Calculated properties

When cubic tungsten carbide is calculated with WC (remark: doubtful: it includes the strain energy of another functional's geometry), the energy relative to the WC-type phase is 451.3 meV per atom.